At the RPBE level, a neutral V_Ga center in trigonal GaIn₂As₃ (No. 156) (24-atom cell, from the pure elements) (remark: doubtful: it includes the strain energy of another functional's geometry) shows a formation energy of 2.84 eV.

At the SevenNet-l3i5 (machine-learned potential) level, a neutral N vacancy (next to 1 In and 5 Sc) in Sc2InN3 (P21/m) (24-atom cell, from the pure elements) shows a formation energy of 3.17 eV.